Simulation summary

[HSE06 hybrid DFT] α-Al2O3, Pt_Al, charge -1, spin 1, about C3 symmetry, nucleus: Al with 6 O at 1.89 to 1.95 Å, 2.71 Å from the atom with the most spin (remark: the isotropic part lacks core polarization): isotropic ²⁷Al HFCC = -3.27 MHz, ²⁷Al dipolar hyperfine coupling b (A_∥ = a_iso + 2b) = 0.66 MHz
[r2SCAN on HSE06 geometries] 2H-AlN, Mg_Al–Mg_Al complex, charge 0, spin 1, about Cs symmetry, nucleus: Al with 4 N at 1.87 to 1.91 Å, 2.93 Å from the atom with the most spin (remark: the isotropic part lacks core polarization): isotropic ²⁷Al HFCC = -9.19 MHz, ²⁷Al dipolar hyperfine coupling b (A_∥ = a_iso + 2b) = 0.42 MHz